{"formula": "CaPd9Hg2", "sg": "I4/mmm", "xc": "DFT (r2SCAN)", "modulus of rigidity [GPa]": 38, "Young's modulus of elasticity [GPa]": 105}